DFT results

crystal & symmetry & system & method & remark & result \\
\hline
isolated neutral In–Ta diatomic system & - & lowest potential curve found, separated-atom asymptote set to zero & scalar-relativistic r²SCAN & not checked against measurements & interaction energy (0.4 Å apart) 7961.8 eV; interaction energy (0.45 Å apart) 5485.4 eV; interaction energy (0.5 Å apart) 3883.7 eV; interaction energy (0.6 Å apart) 2102.3 eV; interaction energy (0.7 Å apart) 1202.7 eV; interaction energy (0.8 Å apart) 704.8 eV \\
monoclinic (P21/c) ZrO2 with Lu on 6.25% of the cation sites and compensating vacancies on 1.56% of the O sites & - & stress-free, one quasi-random Zr30Lu2O63 cell & HSE06 on r²SCAN+rVV10 geometries & not checked against measurements & energy relative to the polar Pca21 phase -56.8 meV per formula unit \\
O-decorated Σ5 (310)[001] symmetric tilt grain boundary in bcc Mo & - & GB solute coverage = 1.27 atoms nm⁻² & RPBE & the same calculation in r2SCAN missed its lab check & segregation energy from its most stable site in bulk Mo (negative if bound) (most stable site) -1.96 eV \\
N1 Ta1 & Fm-3m & under (001)[110] shear, all other stress components relaxed & r2SCAN & in r2SCAN the structure is unstable, or nearly so, even before it's strained & volume change (at 1.4% shear strain) 0.0 %; volume change (at 3.5% shear strain) 0.0 %; volume change (at 7% shear strain) 0.1 %; volume change (at 10.5% shear strain) 0.2 %; volume change (at 14% shear strain) 0.3 %; volume change (at 15.8% shear strain) 0.3 % \\
gas-phase reaction e + SiHI₂ → SiHI + I⁺ + 2e & - & - & CCSD(T)//ωB97X-D3(BJ) & not checked against measurements & thermochemical threshold energy at 0 K 12.06 eV \\
an N dangling bond (backed by two Si) with added H near the interface of Si4O5N2 on Si(001) & - & 3.7 Å into the amorphous Si4O5N2 from interface 2 & r2SCAN & one site in one model; shallow levels aren't counted; a lower structure may be missing & stable charge across the gap of Si 0.00 e \\
bare alpha-Al₂O₃ (0001) & - & Cl atom (in Cl5Si2; bonded to Si, and to Al of the surface; Cl-Si 2.20 Å, Cl-surface Al 2.51 Å; one of 2 alike) of reacted Si2Cl6 (split into Cl5Si2 (on Al and O) and Cl (on Al)), surface concentration Γ = 0.73 nm⁻² & r²SCAN ΔSCF on r²SCAN+rVV10 geometries & its lab check passed, but had no case like this; other products may be lower & core-level Cl 2p3/2 binding energy (from the vacuum level of the adsorbate-free surface, calibrated to one measured line) 204.35 eV \\
H₂O on unpassivated AlN(10-10) & - & coverage 1.08 per nm², reacted: split into OH (on Al) and H (on N), 1 O-H bond opened & HSE06-D3//r²SCAN+rVV10 & not checked against measurements & reactive adsorption energy from the gas (negative if exothermic) -3.12 eV \\
interstitial H in amorphous In-Ga-Zn oxide (In:Ga:Zn = 1:1:2) & - & 162-atom sample no. 2 & HSE06 (relaxed in HSE06) & a learned potential made the glass; not checked against measurements; the RPA puts such levels lower in energy & transition level below conduction band (+1/-1, between each charge's most stable site, counting only the hydride at -1) -0.53 eV; transition level below conduction band (+1/-1, between each charge's most stable site) -0.11 eV \\
isolated neutral Fe–Ba diatomic system & - & lowest electronic state found, positive when Ba carries the partial positive charge & scalar-relativistic r²SCAN & - & dipole moment (2.2 Å apart) 6.10 D \\
AlHF₂(ads) → AlF₂(ads) + H(ads) on IrAl(110) with mixed Al/Ir termination & - & - & RPBE//rev-vdW-DF2 & - & energy of the transition state relative to the gas-phase reactant -2.29 eV \\
Nb & Im-3m & free-standing (111) slab, 2.97 nm thick,, 31-layer slab at 300 K, current in the [10-1] direction, from site projections within atomic spheres & r2SCAN & a slightly lower magnetic state may exist & share of the ballistic conductance (layer 1 from the top) 3.3 %; share of the ballistic conductance (layer 2 from the top) 3.1 %; share of the ballistic conductance (layer 3 from the top) 2.0 %; share of the ballistic conductance (layer 4 from the top) 2.4 %; share of the ballistic conductance (layer 5 from the top) 2.3 %; share of the ballistic conductance (layer 6 from the top) 2.7 % \\
Co1 Si2 & Fm-3m & P-on-Si substitution & PBEsol + defect scattering theory & not checked against measurements & residual resistivity in the dilute limit 0.634 μΩ cm per at.% \\
gas-phase dissociation SnMe3(OiPr)⁺ → SnMe2(OiPr) + CH3⁺ & - & - & ωB97M-V//ωB97X-D3(BJ) & not checked against measurements & dissociation energy at 0 K 4.28 eV \\
MoCl₄I···AlClI₂ product complex formed by gas-phase ligand exchange between MoCl₅ and AlI₃ & - & total electron spin 1/2 & PW6B95-D3(BJ)//ωB97X-D3(BJ) & not checked against measurements & enthalpy at 298 K relative to the separated reactants -127.4 kJ/mol \\
2H-WSe2 & P63/mmc & Ti on W's site, in the growth that favours it most, with chemical potentials relative to the elements of -3.93 eV for Ti and -1.83 eV for W & r²SCAN+rVV10 with HSE06 band edges & a lower state may be missing; not checked against measurements & formation energy with Fermi level at valence band top (charge 0) 1.10 eV \\